Calculated properties

| Formula | Space group | System | Method | Remark | Result |
|---|---|---|---|---|---|
| Co₄HfZrSi₄ | C2/m | - | DFT-PBEsol | - | shortest center-to-vertex distance in the Co coordination polyhedron 2.212 Å; longest Co–X distance (X = first-shell neighbor) 2.222 Å |
| CoPtNi2Si4 | Pm | - | DFT-PBE | - | shortest center-to-vertex distance in the Co coordination polyhedron 2.274 Å; longest Co–X distance (X = first-shell neighbor) 2.828 Å |
| ScZrCo₂In | Cmmm | pressure: 7.5 GPa | DFT (LDA) | doubtful | shortest center-to-vertex distance in the Co coordination polyhedron 2.335 Å |
| FeCoPtNi | Pm | - | DFT-PBEsol | - | shortest center-to-vertex distance in the Co coordination polyhedron 2.464 Å; longest Co–X distance (X = first-shell neighbor) 2.838 Å |
| Ir₂CoNi₅Si₈ | Pm | - | DFT-PBE | - | shortest center-to-vertex distance in the Co coordination polyhedron 2.262 Å; longest Co–X distance (X = first-shell neighbor) 2.857 Å |
| IrCoNi₂Si₄ | Pm | - | DFT-PBEsol | - | shortest center-to-vertex distance in the Co coordination polyhedron 2.297 Å; longest Co–X distance (X = first-shell neighbor) 2.772 Å |
| CdCoCl₄ | C2/m | - | rev-vdW-DF2 | - | shortest center-to-vertex distance in the Co coordination polyhedron 2.442 Å; longest Co–X distance (X = first-shell neighbor) 2.457 Å |
| AuCoAs | P6̄2m | pressure: 5 GPa | DFT-PBEsol | doubtful | shortest center-to-vertex distance in the Co coordination polyhedron 2.548 Å |
| CoPd | C2/m | - | DFT-PBE | - | shortest center-to-vertex distance in the Co coordination polyhedron 2.463 Å; longest Co–X distance (X = first-shell neighbor) 2.970 Å |